Simulation summary

Within WC, monoclinic NbAu3SeS2Te (Cm, No. 8) is found to have an average electron effective mass of 0.24 m₀.

Within HSE06+D3, α-O (C2/m) (at 3 GPa) is found to have a volume per atom of 14.2 A^3/atom.

Within B3LYP+SOC, monoclinic LuY3Ba4O10 (Cm, No. 8) is found to have an enthalpy of mixing ΔH_mix from the Ima2 end members Ba2Lu2O5 and Ba2Y2O5 of -3.063 meV/atom.

Within r²SCAN, WTiSiC3 (P3m1) is found to have a lattice parameter a of 3.177 Å, a c-axis lattice parameter of 8.301 Å, a crystal density of 6.769 g/cm3 and a mean nearest-neighbour (NN) spacing of 1.949 Å.